| Compound | Space group | Case | Method | Remark | Result | observed |
|---|---|---|---|---|---|---|
| HgZnSiS$_{4}$ | I-4 | - | PBE | - | wavenumber of the lowest-lying optical phonon at the Brillouin zone centre (negative if imaginary) 47.54 cm^-1; one-third of the trace of the high-frequency dielectric tensor 6.200 | - |
| B20 MnSi | P213 | - | AM05 | - | magnetization M 0.42 μ_B/atom | saturation moment per atom = 0.2 μB (B20, spontaneous moment per Mn; helimagnetic in zero field) |
| ScAlGa2N4 | Pm | - | PET-OMat-S (machine-learned potential) | - | V/N 12.2 Å3/atom | - |
| Zr2TiGeO8 | Cm | at 10 GPa | r2SCAN | - | calculated band gap 3.78 eV | - |
| SnSi4Ge11 | Pm | -1% biaxial strain in the (010) plane | HSE06 | - | calculated band gap 0.63 eV | - |
| Cu$_{2}$NiSn | F-43m | - | PBEsol | - | electronic DOS in a window of about ±0.2 eV centered on the Fermi energy 0.393 states/eV per atom; mean magnitude of the group velocity on the Fermi surface 8.338 10⁵ m/s | - |
| BST50 (BaSrTi$_{2}$O$_{6}$) | P4mm | +3% biaxial strain in the (001) plane, other dimensions held | PBEsol | doubtful | directionally averaged hole effective mass (harmonic mean) 1.222 m₀ | - |
| Mn2Ge2Se3Te | Pm | -2.4% uniaxial strain along [100] | rev-vdW-DF2 | - | lattice constant a 3.892 Å; unit cell dimension b 3.990 Å; c-axis length 11.29 Å; ρ 5.869 g cm⁻³; mean nearest-neighbor separation 2.683 Å; shortest bond length from Se to its first coordination sphere 2.632 Å | - |
| PdNi$_{3}$SiGe$_{3}$ | Pm | - | PBEsol | - | lattice constant a 5.406 Å; unit cell dimension b 3.430 Å; c-axis length 5.826 Å; ρ 8.123 g cm⁻³; mean nearest-neighbor separation 2.345 Å; lattice angle β of the conventional cell 90.20 deg | - |
| SrAl$_{2}$HfO$_{6}$ | Imm2 | +1% biaxial strain in the (100) plane | PBE | - | strain energy 2.254 meV atom⁻¹; avg. in-plane stress (+ = tension) 3.643 GPa | - |
| GaAlNAs | Pmm2 | - | PBE | - | longest As–neighbour distance in the first coordination sphere 2.410 Å | - |
| RuFe | Cmmm | - | r2SCAN | - | magnetization M 2.00 μ_B/atom | - |
| La3V3Tl2C2 | P-4m2 | - | PBE | - | magnetization M 0.57 μ_B/atom | - |
| Si$_{5}$C$_{3}$ | P-43m | -3% biaxial strain in the (001) plane | non-SCC DFTB (tight binding) | - | strain energy 13.51 meV atom⁻¹; avg. in-plane stress (+ = tension) -4.522 GPa | - |
| germanium telluride (GeTe) | - | two-dimensional structure, -1% biaxial strain in its plane | r2SCAN | - | electron affinity χ 3.33 eV | - |
| Ag$_{3}$Ni$_{2}$In | P-6m2 | -1% biaxial strain in the (0001) plane | r2SCAN | - | V/N 15.6 Å3/atom | - |
| Ga$_{5}$AlP$_{3}$Sb$_{3}$ | R3 | - | PET-OMat-S (machine-learned potential) | - | single-crystal elastic constant C44 23.77 GPa; Hill-averaged Poisson ratio 0.275; calculated Vickers hardness (empirical relation) 4.469 GPa; polycrystalline P-wave velocity 4.579 km/s; S-wave velocity of the polycrystalline material 2.553 km/s; Debye temperature (elastic) 287.9 K | - |
| SnSiS$_{4}$ | P-4m2 | - | PBE+D3(BJ) | - | static k value 10.3 | - |
| KRbY$_{2}$Cd$_{2}$As$_{4}$ | Cm | - | PBE | - | electron effective mass 0.34 m₀ | - |
| Ga2SeS | R3m | - | PBE+D3(BJ) | - | lattice constant a 3.696 Å; c-axis length 23.50 Å; ρ 4.488 g cm⁻³; mean nearest-neighbor separation 2.419 Å | - |
| Mg$_{5}$ZnO$_{6}$ | P2/m | -3.6% uniaxial strain along [001], other dimensions held | PBE | without LO-TO splitting | ω$_{max}$(Γ) 636 cm^-1 | - |
| V$_{3}$B$_{4}$ | Immm | +2% biaxial strain in the (010) plane | r2SCAN | - | longest B–neighbour distance in the first coordination sphere 1.786 Å; relative change in the (010) interplanar spacing -1.063 % | - |
| Al$_{3}$PNSb | Imm2 | - | MACE-MPA-0 (machine-learned potential) | doubtful: it relaxed to a cell whose proportions differ from the given one's by over 8%; without LO-TO splitting | ω$_{max}$(Γ) 465 cm^-1 | - |
| WMoS$_{2}$Se$_{2}$ | P3m1 | -0.75% biaxial strain in the (0001) plane | r²SCAN+rVV10 | doubtful: it includes the strain energy of another functional's geometry | strain energy 5.636 meV atom⁻¹ | - |
| BiMn$_{2}$CoO$_{6}$ | Cmc2$_{1}$ | - | r2SCAN | - | maximum site-projected spin moment 3.660 Bohr magnetons | - |
| Mg$_{5}$Zn$_{3}$O$_{8}$ | R3m | -2.25% biaxial strain in the (0001) plane | PET-OMAD-S+D3(BJ) (machine-learned potential) | - | V/N 9.0 Å3/atom | - |
| Cr$_{3}$TaCN$_{3}$ | P3m1 | -0.8% uniaxial strain along [0001] | PBEsol | - | V/N 8.7 Å3/atom | - |
| antifluorite dicalcium silicide | - | - | LDA | - | calculated minimum direct band gap 0.508 eV | Ca2Si (Pnma): band gap = 0.9 eV (298 K) |
| MgHgIn4S8 | F-43m | +4.5% biaxial strain in the (110) plane | MACE-MPA-0 (machine-learned potential) | - | strain energy 29.59 meV atom⁻¹; avg. in-plane stress (+ = tension) 4.339 GPa | - |
| NaLaScNbO$_{6}$ | C2/m | - | r2SCAN | - | calculated band gap 3.58 eV | - |
| ZrTi$_{2}$N$_{3}$ | Immm | -3% uniaxial strain along [010] | PBE | - | lattice constant a 3.115 Å; unit cell dimension b 4.265 Å; c-axis length 9.357 Å; ρ 6.117 g cm⁻³; mean nearest-neighbor separation 2.126 Å; shortest bond length from Ti to its first coordination sphere 2.123 Å | - |
| NiCuAl$_{2}$ | R3m | - | PET-OMat-S (machine-learned potential) | - | single-crystal elastic constant C44 47.88 GPa; Hill-averaged Poisson ratio 0.332; polycrystalline P-wave velocity 5.707 km/s; S-wave velocity of the polycrystalline material 2.860 km/s; Debye temperature (elastic) 402.4 K | - |